| Crystal | Symmetry | Case | Theory | Result |
|---|---|---|---|---|
| rhombohedral Li₂IrOsO₆ | #148 | neutral iridium-on-osmium antisite, 40-atom host supercell | PBE | mean density of states in a window of roughly ±0.4 eV centred on EF 0.485 states/eV per atom |
| gamma-Ge₃N₄ | - | - | r2SCAN | theoretical largest Eg near the Fermi energy 2.741 eV; theoretical ε(lowest unoccupied) − ε(highest occupied) 2.741 eV |